Calculated properties

| Crystal | Space group | Case | Method | Remark | Substitution energy [eV] |
|---|---|---|---|---|---|
| CaCuO2 | P4/mmm | Zr substituting for Ca, 1 in 8 | r2SCAN+D3(BJ)+SOC | doubtful: it includes the strain energy of another functional's geometry | -1.7 |
| InAsS4 | I-4 | Zn substituting for In, 1 in 5 | PBEsol | - | 1.1 |